Computed values

Crystal, Case, Theory, Remark, Result
reaction Al(N(CH3)2)2(CH3)* → Al(N(CH3)2)(CH3)* + N(CH3)2* on Al-terminated Al3Ta(110), -, harmonic transition-state theory on optB88-vdW//rev-vdW-DF2, the same calculation in rev-vdW-DF2 missed its lab check on barriers, "log10 k_fwd (s⁻¹) at 200 °C 3.8; log10 k_fwd (s⁻¹) at 300 °C 5.5; log10 k_fwd (s⁻¹) at 400 °C 6.6; log10 of the reverse rate constant in s⁻¹ at 300 °C, per site at unit coverages 6.8; log₁₀ of the surface reaction probability per collision from the gas phase at 300 °C 0.0"
"initially clean, siloxane-terminated α-quartz SiO2(0001) surface after adsorption of 7.0 HCl molecules per nm²", 1.44 nm² surface cell, r2SCAN+rVV10, "a rebuilt layer, which a real surface needn't reach", "mean net atomic charge (Bader) before modification, surface O that gains 1 added H neighbors -1.67 e; mean net atomic charge (Bader) after modification, surface O with 1 added H neighbors -1.47 e; average initial length of the O–Si back bonds left unbroken by the modification, for surface O atoms that bond to 1 added H 1.609 angstrom; mean bond distance from surface O carrying 1 added H to its back-bonded Si neighbours, intact bonds, after modification 1.605 angstrom"
gaseous LuI, name: lutetium monoiodide, B2GP-PLYP-D3(BJ)//ωB97X-D3(BJ), "not checked against measurements; includes a large, rough spin-orbit shift; more diffuse functions might bind the anion more", adiabatic electron affinity 0.33 eV
Cu2O(100) with 5.6 bridging OH/nm² (model of native copper oxide), "reaction [C2H5O]* + MoCl5 → Cl* + [C2H5O]MoCl4 at a full inhibitor layer of ethanol (bound by EtOH + OH* → C2H5O* + H2O; 5.6 per nm²), 1.43 nm² supercell", rev-vdW-DF2//r2SCAN+rVV10, "not checked against measurements; from a constrained structure, not a true saddle; the adsorbed precursor is ionized, so this holds only at about one per cell", reaction barrier from the adsorbed state 1.13 eV
"Be-substituted GaN (P63mc, Ga-site dopant fraction 2.08%, dopant density 9.2×10²⁰ cm⁻³)", "without spin-orbit coupling, periodic arrangement of neutral dopant atoms, undoped bulk r2SCAN cell dimensions", LAK on r2SCAN geometries, not checked against measurements, ε_v − ε_F 0.127 eV; distance of the Fermi level below the bottom of the conduction band 2.829 eV
aqueous [MoO2F2(H2O)2], "distorted octahedral, singlet", B3LYP-D4/C-PCM with no outer waters, -, bond distance R(Mo–F) 1.906 angstrom; Mo–O(oxido) bond length 1.693 angstrom; shortest Mo–OH2 bond length 2.322 angstrom; maximum Mo–O(water) bond length 2.357 angstrom
clean Co(0001) surface, "Mo atom (in MoO2; bonded to 2 O, and to 3 Co of the surface) of the adsorbed product of the step MoO2Cl* → MoO2* + Cl* (earlier: MoO2Cl2 dissociates at its bond to Cl), at a coverage of 1.19/nm²", r2SCAN ΔSCF on r2SCAN+rVV10 geometries, not checked against measurements; the product may have lower forms; less sure for a transition metal in a compound, "work-function-corrected Mo 3d5/2 BE shift (adsorbate-free surface Φ added) relative to Mo coordinated by 2 O and 2 Cl in gas-phase MoO2Cl2 -6.14 eV; initial-state term of the Mo 3d5/2 BE shift against Mo with bonds to 2 O and 2 Cl in MoO2Cl2 vapour, after addition of the work function of the surface without the adsorbate -2.16 eV; final-state (screening) part of the Mo 3d5/2 shift (relative to Mo bonded to 2 O and 2 Cl in gaseous MoO2Cl2, after adding the adsorbate-free surface's work function) -3.98 eV"
Sc substituting for Al paired with an N vacancy at the 180° domain wall on (21-30) in wurtzite AlN, "IDB* domain wall, kink-to-kink distance 2½ cells, step carried by the kinks already present, charge +1, two-site defect at (0.333, 0.667, 0) and (0.333, 0.667, -0.5) of the nonpolar parent unit cell, planar defect density of 1 per 82 Å² of wall", HSE06 on r2SCAN+rVV10 geometries, not checked against measurements, "domain-wall motion barrier without the defect, for the same wall area 1.011 eV"